Simulation summary

## NbNaB2O6 (Cc)
DFT-r2SCAN results
mass per unit volume: 2.87 g cm⁻³
energy relative to competing phases: 41 meV per atom
cohesive energy of the solid: 6.33 eV/atom